Computed values

Crystal, Case, Method, Remark, "Average reaction energy per adsorbate (uncoated surface and gas as reference, negative = favourable) [eV]"
bare Cu(111) surface, "ordered monolayer of the thiol C4H10S (R-SH → RS* + ½ H2, R = butyl), 3.64 molecules per nm², 1 per cell", BEEF-vdW on rev-vdW-DF2 geometries, not checked against measurements; without the metal adatoms that real thiolates bind, -0.92